BaMg8S24Zn15 (P1), (10-1) face / r²SCAN / specific surface energy: 0.47 J/m^2
orthorhombic AsZn, (111) face / r2SCAN+rVV10 / specific surface energy: 0.70 J/m^2
BaPt2Zn9 (I4_1/amd), (110) face / r²SCAN / specific surface energy: 0.95 J/m^2
Rh3Ir (Pm-3m), (211) surface / r²SCAN / specific surface energy: 2.70 J/m^2
NiRhSb6 (C2/m), (010) surface, no spin / r2SCAN+rVV10 / specific surface energy: 0.83 J/m^2
Au5In (R32), (11-20) face / r²SCAN / specific surface energy: 0.76 J/m^2
CuO6Sr2Te (I4/m), (100) face / r2SCAN+U / specific surface energy: 1.26 J/m^2
AgGa3N20O56 (P1), (10-1) face / r2SCAN+rVV10 (remark: perhaps lowered by a distortion) / specific surface energy: 0.24 J/m^2